SrKN4 (I41/amd), (210)-oriented surface; r2SCAN+rVV10; work function φ: 1.80 eV
Cu2Sc (I4/mmm), (211)-oriented surface; DFT-r2SCAN; work function φ: 3.44 eV